Q: What does optB86b-vdW give for a parallel bilayer of BN midway between Ab Bc and Ab Ca stacking (biaxially strained by -2%, stacking written from the bottom layer up, anion sites capitalized) (remark: not checked against measurements; sensitive to the choice of valence shells)?
A: The energy relative to Ab Bc stacking is 4.03 meV per unit cell and the distance from the top atomic plane of the lower layer to the bottom atomic plane of the upper layer is 3.301 angstrom.